When C₄Hf₅O (space group C2/m, no. 12) is calculated with isotropic Eliashberg theory in r²SCAN, the r2SCAN superconducting transition temperature from isotropic Eliashberg theory is 1.0 K.

We ran r2SCAN on AlFe₂Sc₆ (space group Immm, no. 71) and found that its magnetic moment per atom is 0.24 μB per atom.

We ran r²SCAN+rVV10 on a (11-20)-oriented surface of CdMgSSe (space group P3m1, no. 156) and found that its ionization potential (IP) is 6.12 eV.

When C₂NbTa (space group R-3m, no. 166) is calculated with Eliashberg theory (on r²SCAN's linear response, with PBEsol's spin-orbit correction), the r2SCAN superconducting coherence length in the clean limit, including any spin-orbit correction is 44 nm, the product λ⟨ω²⟩ of EPC constant and mean square phonon frequency in r2SCAN, with any SOC correction is 1264 meV² and the electron-phonon-coupling-weighted log-average phonon energy is 22.9 meV.

When Sn5Te6 (space group C2/m) (temperature: 300) is calculated with HSE06 (remark: without scattering by electrons; metallic, and in good metals electrons carry most of the heat; the lattice part leaves out scattering by electrons, so may be too high), the κ_ph at room temperature along the most thermally conductive direction, from the BTE at the HSE06 level is 1.29 W/m-K, the orientation-averaged phonon thermal conductivity at room temperature excluding phonon-isotope scattering (BTE with the HSE06 hybrid functional) is 1.03 W/m-K, the κ_lat (a axis, 300 K, HSE06 BTE) is 1.10 W/m-K, the b-axis lattice thermal conductivity at room temperature (HSE06, phonon BTE) is 0.93 W/m-K and the HSE06 κ_ph(300 K) along the crystallographic c axis from the Peierls–Boltzmann equation is 1.19 W/m-K.

When InSc₂Sn₃ (space group I4₁/amd, no. 141) is calculated with the Boltzmann equation for a metal (r²SCAN, scaled by Ziman's formula, with PBEsol's spin-orbit correction), the phonon contribution to the resistivity at 77 K from Ziman's formula with the r2SCAN functional and any spin-orbit coupling (SOC) correction is 4.15 μΩ cm.

When CoNiO₃ (space group R-3, no. 148) is calculated with r2SCAN, the largest local moment is 1.16 μB, the μ_0M is 0.27 T, the magnitude of the spin polarisation of the Fermi-level density of states is 100 % and the min(E_non-FM) − E_FM is 55 meV per magnetic atom.

When In₇Pt₃ (space group Im-3m, no. 229) is calculated with r2SCAN, the product λ⟨ω²⟩ of EPC constant and mean square phonon frequency is 36.5 meV² and the ω_log (r2SCAN) is 10.2 meV.

When AgAs₃Sn₂ (space group Cc, no. 9) is calculated with r²SCAN+rVV10, the mean atomic volume is 27.4 A^3/atom.

When Hg₄MgS₅ (space group I-4m2, no. 119) is calculated with HSE06, the formation energy from the elements is -0.51 eV per atom.

We ran r²SCAN+U on FeO₆TaTi (space group P4₂nm, no. 102) and found that its theoretical minimum vertical gap between the valence and conduction bands is 2.44 eV and its theoretical band gap with SOC is 2.42 eV.

When CaFe₃O₅ (space group Cmcm, no. 63) is calculated with HSE06, the theoretical bandgap energy is 0.49 eV.